First-principles data

| Crystal | Symmetry | Method | Result |
|---|---|---|---|
| CsHf₂Ge₂As₂ | I4/mmm | r²SCAN+rVV10 | formation energy per atom -0.75 eV/atom |
| Ni₃(HNO₃)₂(NO₃)₆ | P2₁/c | r²SCAN+U+rVV10 | bulk modulus 30 GPa |